Task: estimate the HSE06 result for interstitial H near the interface of SiO2 on Si0.75Ge0.25(110) strained to Si (9.5 Å inside the Si0.75Ge0.25 from interface no. 2, bonded to 2 Si for the +1 charge state, to 1 Si for the -1 charge state) (remark: one site in one model; this method missed its lab check).
Answer: transition level above valence band of Si0.75Ge0.25 (+1/-1) 0.48 eV, transition level below conduction band of Si0.75Ge0.25 (+1/-1) 0.42 eV, transition level above valence band of amorphous SiO2 (+1/-1) 4.32 eV and transition level below conduction band of amorphous SiO2 (+1/-1) 3.15 eV

Q: What does r²SCAN give for N on Si's site near the interface of pseudomorphic Si0.75Ge0.25 on Si(001) (3.7 Å into the Si from interface 1, Si coordination 4) (remark: one site in one model; one charge is only metastable; the same calculation in HSE06 missed its lab check)?
A: The transition level above valence band of Si0.75Ge0.25 (+1/0) is -0.10 eV.